First-principles data

At the r2SCAN+rVV10//rev-vdW-DF2 level, the C6H6 adsorbate layer on the Si termination of C49-TiSi2(021) (axis convention a < c < b) (cell cross-section 1.9 nm^2) (remark: not checked against measurements; at best metastable in rev-vdW-DF2) shows a mean adsorption energy per adsorbate (negative if bound) (2.6 per nm²) of -0.44 eV.
At the CCSD(T)//ωB97X-D3(BJ) level, dissociative electron ionisation of an isolated CH2CN molecule giving neutral CH2C, N⁺ and 2 outgoing electrons (parent molecule: cyanomethyl radical) (remark: not checked against measurements) shows a thermochemical threshold energy at 0 K of 20.79 eV.
At the transition-state theory on RPBE with r2SCAN+rVV10's prefactor level, a single adatom of Mo on W(110) with one quarter of its top-layer sites taken by In (remark: not checked against measurements; the added element's arrangement is assumed; the prefactor is assumed, and may be tenfold off) shows a rate per path of exchange with a surface atom (25 °C) of 6.3e-25 s⁻¹, a rate per path of exchange with a surface atom (100 °C) of 1.9e-17 s⁻¹, a rate per path of exchange with a surface atom (250 °C) of 6.8e-09 s⁻¹ and a rate per path of exchange with a surface atom (400 °C) of 0.00037 s⁻¹.
According to ωB97M-V/SMD//B3LYP-D4, the second transition state in the aqueous cleavage of the Hf-O bond of Hf(OH)3-OHf(OH)3 (a cluster model of HfO2) by oxalic acid (3 further explicit waters, etchant at 1 mol/L, a path on which the metal first binds the new group; at this point: Hf-O forms) has a Hf-O Wiberg bond order (bond to the leaving group) of 0.45, an intrinsic atomic orbital charge on the central Hf of 1.76 e, an intrinsic atomic orbital charge on the leaving O of -0.80 e and a Hf-O Wiberg bond order (forming bond) of 0.09.